Simulation summary

InGaZnO4 (amorphous, quench rate = 270 K/ps), O atom (bonded to 2 In and 2 Ga; 3.79 Å from the defect) at an O vacancy (charge +2; the missing O was bonded to 3 In; nearest metals In at 2.3 Å, In at 2.5 Å, In at 2.7 Å, In at 3.2 Å and Ga at 3.5 Å)
functional: LAK on r²SCAN geometries
remark: such values missed their lab check; a learned potential made the glass
nuclear quadrupole coupling constant C_Q of ¹⁷O: 2.64 MHz

interstitial O at the asymmetric 35.4° grain boundary (1 -4 1)/(-11 -4 5) (Σ27) in bcc Mo, site ranked 8 of 87 from the most stable by a learned potential, 0.79 solute atoms per nm²
functional: r²SCAN + Landauer transport
remark: this method missed its lab check on pure metals' clean boundaries
change in specific resistance relative to the clean grain boundary: 0.039 fΩ m²
specific resistance: 0.983 fΩ m²
mean electron reflection probability for incidence from the (1 -4 1) grain: 54.9 %
mean electron reflection probability for incidence from the (-11 -4 5) grain: 54.2 %
area-normalized Landauer conductance: 0.5545 ×10¹⁵ S/m²

Cl-on-Si substitutional defect at a C11b MoSi2 (112)/[1-10] symmetric tilt boundary, 1.22 solute atoms/nm²
functional: r²SCAN
remark: not checked against measurements
minimum E_seg with respect to an equivalent bulk MoSi2 site (negative if bound): -1.31 eV

amorphous Si3N4, surface groups: 4.3 NH2/nm² + 4.3 NH/nm², reaction N-H* + Si2H6 → N-SiH3* + SiH4, supercell area of 1.16 nm²
functional: HSE06-D3(BJ)//r²SCAN+rVV10
remark: r2SCAN+rVV10 missed its lab check on barriers; a lower path may exist; its edge-sharing tetrahedra may be unusually reactive; one patch of a glass that a learned potential made; the slab has a lower form
ΔE‡ (from the adsorbed state): 1.33 eV
TS energy relative to separated reactants: 0.68 eV

rutile-structured TiO2, (001) layer locked in plane to the MoO2 lattice, I-4 space group, parent rutile cell with b ≥ a
functional: r²SCAN+rVV10
remark: this method missed its lab check; r2SCAN+rVV10 missed a lab check of how strain shifts anatase's soft mode; undoped rutile TiO2 comes out much too soft
soft-mode frequency along the a axis: 133 cm^-1
frequency of the b-polarised soft phonon: 133 cm^-1
ω_soft (E ∥ c): 199 cm^-1
soft-mode share of the a-axis lattice permittivity: 0.51
relative contribution of the soft mode to the lattice dielectric constant along b: 0.51
Δε_soft/ε_ion along c: 0.67

the aqueous conversion of [Ca(HPO4)(H2O)7] (dodecahedral, singlet, ligand bound by 1 phosphoryl O, protonated at phosphoryl O) to [Ca(HPO4)(H2O)5] (octahedral, singlet, ligand bound by 1 phosphoryl O, protonated at phosphoryl O), balanced by liquid water; ligand, in any protonation state: phosphate
functional: ωB97M-V/SMD//B3LYP-D4 with no outer waters
remark: not checked against measurements
standard ΔG at 25 °C: -3.6 kJ/mol

Si(110), with one H on each top Si atom, etch step (*Si)(*SiH)SiCl2 + Cl2(g) → (*SiH)SiCl3 + *SiCl (Cl2 breaking the Si-Si back bond; once the site has reacted with 1 HCl), 1.25 nm² cell
functional: r²SCAN+rVV10
remark: not checked against measurements
pre-reaction adsorption energy (negative = favorable): -0.24 eV
reaction energy from separated reactants to product: -4.35 eV

C on O's site in a stack of amorphous SiO2 between Ru(0001) electrodes with 1.1 more O per nm², 1.1 Å from the electrode's outer plane at interface 1, at a site bonded to 1 Ru + 1 Si, 10.5×10¹³ per cm²
functional: r²SCAN
remark: one site in one model; the defect moves or rebonds away from this site; not checked against measurements
formation energy at the electrode Fermi level, referenced to graphite and molecular O2: 3.43 eV